Calculated properties

compound & space group & system & experiment & method & result \\
\hline
Hf2Nb3 & R-3m, no. 166 & wavelength: 633, thickness: 10 & - & GGA-PBE & C* 1; flat-surface absorptance averaged over the solar spectrum 32 %; visible light transmittance of a 10 nm thick film 27 %; energy width of the hyperbolic regime 0.00 eV \\
Si3P2 & P21/m, no. 11 & - & - & DD-r²SCANH & theoretical E_gap 1.48 eV \\
CuTh3PO5 & P3m1, no. 156 & temperature: 300 & - & Boltzmann equation in PET-OMat, on a structure that the potential relaxed and DFT didn't & relative coherence contribution to the lattice thermal conductivity at 300 K (BTE, machine-learned potential) 4 %; fractional four-phonon scattering rate Γ4/Γ_tot of heat-carrying phonons at 300 K from the Boltzmann transport equation (BTE) using an ML interatomic potential 3 %; MFP below which phonons contribute 50% of κ_lat at 300 K (ML potential, BTE) 48.8 nm \\
CaPd2Zn3 & P6/mmm, no. 191 & wavelength: 532, thickness: 10 & - & GGA-PBEsol & minimum plasma energy over polarizations 5.10 eV; ratio of the second-largest to the largest principal plasma energy 0.67; optical reflectivity at a wavelength of 532 nm 61 %; negative of the ratio of the real to the imaginary part of the permittivity at 532 nm 1.14; color coordinate L* 85; CIE a* 2 \\
Lu3Si3C2H & P-62m, no. 189 & - & - & r2SCAN meta-GGA & D_calc 8.45 g/cc; cohesive energy 5.20 eV/atom; density of states at the Fermi level 0.177 per eV per atom \\
nickel monoaluminide & P213, no. 198 & - & NiAl (Pm-3m): density 5.9 g/cm³ (298 K) & r2SCAN meta-GGA & D_calc 5.93 g/cc; energy relative to competing phases 34 meV per atom; cohesive energy 4.76 eV/atom; density of states at the Fermi level 0.27 per eV per atom \\
Ca4GeSeS4 & Pmn21, no. 31 & - & - & r2SCAN meta-GGA & cell volume per atom 23.2 Å³ per atom \\
PdCu4Al2 & C2/m, no. 12 & - & - & r2SCAN meta-GGA & formation enthalpy -0.34 eV/atom \\